DFT results

Task: estimate the HSE06 result for a neutral P-on-Sb antisite (P(Sb)) (next to 3 Al and 1 Ga) in Al2GaPSb2 [P3m1] (54-atom simulation cell, with respect to the elemental phases).
Answer: ΔE_f -0.75 eV